bixbyite In2O3 (Ia-3), Zn on In's site, C2-symmetric In site, neutral, 1 unpaired electron, 1e20 defects/cm³ by PBEsol (partly with r2SCAN force constants) + T-matrix and Boltzmann transport (remark: the same calculation in r2SCAN missed its lab check; leaves out scattering by the defect's spin or reorientation; the change in the bonds probably reaches beyond the atoms calculated; sensitive to a small gap between the defect's levels) → κ$_L$ (300 K, defect mass perturbation only) 12.6 W m-1 K-1, κ$_L$ (300 K, defect IFC perturbation only) 11.6 W m-1 K-1
beta-gallium sesquioxide (C2/m), Ni$_{\mathrm{i}}$, charge +2, 2 unpaired electrons, no free-carrier scattering, 1e20 defects/cm³, averaged over directions by r2SCAN + T-matrix and Boltzmann transport (remark: this method missed its lab check on dopants that give free carriers; the defect's scattering is probably a little low; leaves out scattering by the defect's spin or reorientation) → κ$_L$ (300 K, massless defect, IFC perturbation only) 14.2 W m-1 K-1